Boltzmann equation in r2SCAN, with Al's mass set to 9 predicts that Al2GeTe in I-42d, No. 122 (temperature: 300, mass of: Al, mass: 9.0) has a wave-like tunneling fraction of the lattice thermal conductivity at room temperature from the Boltzmann transport equation in r2SCAN with the mass of one element altered of 0.49 %, a relative weight of four-phonon processes in the scattering of heat-conducting phonons at room temperature after changing the mass of one atomic species (r2SCAN Boltzmann transport) of 7.4 %, a mean free path Λ50 at which the normalized cumulative κ_lat reaches 0.5 (r²SCAN BTE, one element's mass modified, T = 300 K) of 303.7 nm, a BTE-calculated LTC along the a axis at room temperature using r2SCAN with one element assigned a different mass of 30.26 W m-1 K-1, a κl,b (300 K, BTE, r2SCAN, mass substitution on one element) of 30.26 W m-1 K-1 and a κL along c at room temperature (r2SCAN BTE, mass of one atomic species changed) of 26.73 W m-1 K-1.